Computed values

crystal  case  method  remark  F binding energy, interstitial reference 8.4 Å into the GaAs (positive = bound), n-type limit with EF at the GaAs CBM [eV]
As vacancy with added F near the Al2O3/Ga-terminated GaAs(001) interface  1.7 Å into the GaAs from interface 1, its upper cation-terminated (001) face against Al2O3  r²SCAN  one site in one model; the defect moves or rebonds away from this site; includes a wider rearrangement of the stack; its depth differs with its charge; not checked against measurements  1.58